| compound | system | theory | remark | result |
|---|---|---|---|---|
| Ti(N(CH$_{3}$)$_{2}$)Cl$_{2}$(ads) on Al$_{3}$Ti(110) (Al termination) | - | rev-vdW-DF2 | - | net Bader charge on the adsorbate -0.80 e; work function change on adsorption (one adsorbate per 1.4 nm²) -0.14 eV; highest harmonic wavenumber of the adsorbate 3000 cm-1 |
| atom of oxygen bound to the Si-terminated (112) face of tetragonal MoSi$_{2}$ already covered with 16.9 extra silicon atoms per square nanometer | slab area 1.24 × 10⁻¹⁴ cm² per cell | rev-vdW-DF2 | the surface itself rearranges; the layer rearranges into a lower form than its reference | net Bader charge on the adsorbate -1.62 e; work function change on adsorption 0.05 eV; highest harmonic wavenumber of the adsorbate 677 cm-1 |